formula & space group & case & theory & true compressive stress (at 0.8% compressive strain) [GPa] & true compressive stress (at 2% compressive strain) [GPa] & true compressive stress (at 4% compressive strain) [GPa] & true compressive stress (at 6% compressive strain) [GPa] & true compressive stress (at 6.5% compressive strain) [GPa] & true compressive stress (at 7% compressive strain) [GPa] \\
\hline
Ga2O3 & C2/m & β-gallia-type structure, axes b < c < a, β = 104°, in compression along [100], other stresses relaxed & DFT-PBEsol & 1.07 & 2.69 & 5.05 & 6.93 & 7.17 & 7.39 \\